DFT results

With a mean-field microkinetic model on rev-vdW-DF2 (worse than guessing on published processes), we obtain for thermal ALD of CuAl2 on Al-terminated θ-CuAl2(001) from [CuI]3, then Al(N(CH3)2)3, then H2 (doses: 10 Pa for 2 s then 100 Pa for 10 s then 100 Pa for 10 s, with 5 s purges) (remark: this model missed its lab check; growth from the precursor alone may be false; saturation is unsure, as dense layers rebuild the surface; by-products leave only because the model's crowding weakens their binding; unlimited, CVD-like growth from an endless supply of gas, off the film's composition, with solid C favoured) a net Al growth per cycle (300 °C) of 8.8 atoms/nm², a net Cu growth per cycle (300 °C) of 19 atoms/nm², a net Al growth per cycle (400 °C) of 100 atoms/nm² and a net Cu growth per cycle (400 °C) of 190 atoms/nm². Calculations on atomic carbon on Mo(110) (1.8 C atoms/nm², most stable site) with r²SCAN+rVV10 on rescaled rev-vdW-DF2 geometries (remark: the same calculation in rev-vdW-DF2 missed its lab check on pure metals) yield an adsorption energy (C taken from gaseous CH4 minus 2 H2, negative if exothermic) of 1.14 eV. With HSE06, we obtain for H interstitial near the nitrided SiO2/4H-SiC interface on the polar faces (1.0 Å into the 4H-SiC from interface 1, the Si face, (0001), of 4H-SiC against nitrided SiO2, bonded to 1 C + 1 Si at charge +1, bonded to 2 Si at charge -1, Fermi level at the VBM of 4H-SiC, against H2 molecules) (remark: one site in one model; not checked against measurements) a formation energy (charge +1) of 0.16 eV and a formation energy (charge 0) of 2.38 eV. Calculations on SiCl2* → SiCl* + Cl* on W(110) with RPBE//rev-vdW-DF2 (remark: further bonds break past the saddle) yield an activation barrier from the adsorbed reactant of 0.08 eV and an energy of the transition state relative to the gas-phase reactant of -2.06 eV. Calculations on an S atom (in C2H5S; bonded to C, and to 3 Co of the surface) of reacted EtSH (split into C2H5S (on Co) and H (on Co)) on adsorbate-free Co(0001) (coverage 1.19 per nm²) with RPBE ΔSCF on r²SCAN+rVV10 geometries (remark: not checked against measurements; other products may be lower) yield a core-level S 2p3/2 binding-energy shift (relative to S bonded to H and C in gaseous EtSH, after adding the adsorbate-free surface's work function) of -2.13 eV. With HSE06, we obtain for near-interfacial O_i defect in an a-Al2O3/a-InGa3Zn2O8 stack (1.2 Å into the amorphous Al2O3 from interface 2, bonded to 1 Ga + 1 O + 1 Zn at charge +2, bonded to 2 Al + 1 Zn at charge -2) (remark: one site in one model; includes a wider rearrangement of the stack; not converged with the cell's size; this method missed its lab check) an effective correlation energy U (charge -1) of -0.74 eV. Calculations on Si-for-Ni substitution at the Σ5 (210)[001] STGB of fluorite NiSi2 (one antisite atom per 1.30 nm²) with r2SCAN (remark: not checked against measurements; the fracture surfaces are metastable; the cut leaves faces that lie above the crystal's plain ones) yield a Rice-Wang change in the work of separation per antisite atom (negative if embrittling) (antisite atom at its most stable site on either fracture surface) of -0.83 eV, a change in the work of separation per area (antisite atom at its most stable site on either fracture surface) of -0.10 J/m² and a free-surface segregation energy from a substitutional site in bulk NiSi2 (negative if bound) (antisite atom at its most stable site on either fracture surface) of -2.40 eV. Calculations on an O atom (bonded to 1 In and 2 Ga; 3.82 Å from the defect) at interstitial H (charge +1; as a hydroxyl; nearest metals Ga at 2.4 Å, In at 2.6 Å, Zn at 3.2 Å, Zn at 3.4 Å and Ga at 3.8 Å) in low-density amorphous InGaZnO4 (5.24 g/cm³) with LAK on r²SCAN geometries (remark: such values missed their lab check; a learned potential made the glass; the structure isn't a minimum in HSE06) yield a quadrupole coupling C_Q of ¹⁷O of 5.86 MHz. With detailed balance with unit sticking on rev-vdW-DF2, we obtain for SiCl3I adsorbed on Si-terminated TaSi2(10-12) (remark: this method missed its lab check on binding energies) a log10 of the desorption rate constant in s⁻¹ (200 °C) of 12.2, a log10 of the desorption rate constant in s⁻¹ (300 °C) of 12.9 and a log10 of the desorption rate constant in s⁻¹ (400 °C) of 13.3. Calculations on Hf in place of one Si atom 0.4 Å below the Si-terminated NbSi2(10-12) surface with r²SCAN+rVV10 on rescaled rev-vdW-DF2 geometries (remark: the same calculation in rev-vdW-DF2 missed its lab check on pure metals) yield a substitution energy (Hf taken from solid Hf, Si returned to solid Si) of 0.98 eV and a segregation energy (from the like site 4.1 Å deep, negative if this site is favored) of -0.50 eV. With DD-PBE0, we obtain for interstitial H in amorphous In-Ga-Zn oxide (In:Ga:Zn = 3:2:1) (174-atom sample no. 5) (remark: a learned potential made the glass; the activation energy is too high, to judge by measurements) a long-range migration barrier from the deepest site (charge +1) of 1.02 eV. With ωB97M-V//ωB97X-D3(BJ), we obtain for the dissociation of gaseous RuCl4⁺ into RuCl3 and Cl⁺ (remark: not checked against measurements) a dissociation energy at 0 K of 5.54 eV.